Computed values

compound & space group & system & functional & remark & result \\
\hline
Y5RuAg4 & P4/mmm & (110) surface, 9.9 Å film & HSE12s & - & work function Φ 3.34 eV \\
Ba3Lu2O6 & I4/mmm & (101) surface, 12.6 Å film & DFT (r2SCAN) & - & specific surface energy 0.75 J/m² \\
Cs$_6$BiSbTe$_6$ & R3m & - & TASK & - & m$_h$* (harmonic average over directions) 1.506 m₀ \\
In$_7$AlAs$_8$ & R3m & neutral V$_\text{As}$ center (site 7 of 8), 48 atoms per supercell & hybrid DFT (HSE06) & doubtful & total spin magnetic moment of the cell 1 μB \\